{"formula": "cristobalite-type BAsO4", "sg": "I-4", "xc": "PBEsol, with HSE06's band energies", "n-type weighted mobility μn(md*/m0)^(3/2) [cm²/Vs]": 41, "μe ∥ c in a uniaxial crystal [cm²/Vs]": 83}
{"formula": "Ba5In4Sb6 (barium indium antimonide)", "sg": "Pmmn", "xc": "r2SCAN+rVV10, without spin-orbit coupling, over all directions", "electron effective mass [mₑ]": 0.44}
{"formula": "Nb4CrSi3 (niobium chromium silicide)", "sg": "I4/mcm", "case": "(111) facet", "xc": "r2SCAN", "vacuum work function [eV]": 4.24}
{"formula": "CoSb2-type RhP2", "measured": "optical gap = 1.0 eV (300 K, direct, approximate)", "xc": "HSE06", "computed band gap Eg [eV]": 0.92}